Formula	Space group	Method	Result
ordered GaTe0.25Se0.25S0.5	No. 6	r2SCAN+D3(BJ)-ATM	CBM effective mass 0.30 mₑ
V-Rh-Pt compound V6RhPt	No. 200	r2SCAN+SOC	near-Fermi-level density of states (DOS, window half-width ≈ 0.4 eV) 1.036 states/eV per atom